Crystal & Space group & System & Functional & Result \\
\hline
Mn2Co4SiSb & R-3m & - & LDA (VWN) & magnetic moment 1.23 μB/atom \\
As2SeTe2 & R3m & - & PBE+D3(BJ) & shear modulus (Hill average) 30.93 GPa; Young's modulus (Hill average) 77.33 GPa; energy relative to the C2/m structure -44.00 meV/atom; Poisson's ratio (Hill average) 0.250 \\
Ba$_2$ZrTiO$_6$ & No. 123 & - & PBE & electron effective mass 0.64 m_e \\
YScAl$_2$N$_4$ & No. 25 & -3% axial strain in the [100] direction & HSE06 & computed band gap 1.71 eV \\